{"formula": "attack of HF(aq) that breaks the Si–N bond of Si(NHSiH3)F2-NHSiH3 (a cluster representing silicon nitride)", "case": "3 further explicit waters, etchant at 1 mol/L, associative path", "xc": "ωB97M-V/C-PCM//B3LYP-D4", "remark": "this method missed its lab check; in ωB97M-V/SMD it lies below a neighboring minimum, so is no barrier from that side", "TS2 free energy referenced to the free reactants (H-transfer step, T = 25 °C) [kJ/mol]": 20.2}